1. Cd3Zn3S4Se2 (space group P3m1): LDA formation enthalpy -0.69 eV atom⁻¹
2. calcium scandium sulfide (CaScS2) (space group R-3m, No. 166): rev-vdW-DF2 formation enthalpy -2.23 eV atom⁻¹
3. cadmium manganese telluride (CdMnTe2) (space group Pmm2, No. 25): r2SCAN (remark: not the ground state) formation enthalpy -0.57 eV atom⁻¹
4. tantalum niobium arsenide (TaNb3As4) (space group C2, No. 5): LDA formation enthalpy -0.72 eV atom⁻¹
5. WIr3 intermetallic (space group Pm-3m, No. 221): r2SCAN formation enthalpy -0.29 eV atom⁻¹
6. potassium sodium niobium oxide (K2NaNbO4) (space group I-4, No. 82): PBEsol formation enthalpy -2.24 eV atom⁻¹
7. Ti2NbAl3 intermetallic (space group Cmmm, No. 65): AM05 formation enthalpy -0.40 eV atom⁻¹
8. Ga4BNP4 (space group R3m, No. 160): PBEsol formation enthalpy -0.21 eV atom⁻¹
9. HfSi2GeO8 (space group Cmmm, No. 65): PBEsol formation enthalpy -2.56 eV atom⁻¹
10. CaScGa (space group P4/nmm): PBEsol formation enthalpy -0.40 eV atom⁻¹
11. indium gold antimonide (In4AuSb5) (space group Imm2, No. 44): BEEF-vdW formation enthalpy -0.02 eV atom⁻¹
12. AgHfNbO5 (space group C2/c): BLYP formation enthalpy -2.67 eV atom⁻¹
13. RbTaSI2Cl2 (space group C2, No. 5): PBEsol formation enthalpy -1.25 eV atom⁻¹
14. Zr6Al3CN2 (space group C2/m): HSE06 formation enthalpy -1.04 eV atom⁻¹
15. Ta2V2WCr intermetallic (space group P4mm, No. 99): r2SCAN formation enthalpy 0.03 eV atom⁻¹
16. zirconium tantalum carbide (Zr2TaC3) (space group P-3m1, No. 164): r2SCAN formation enthalpy -0.99 eV atom⁻¹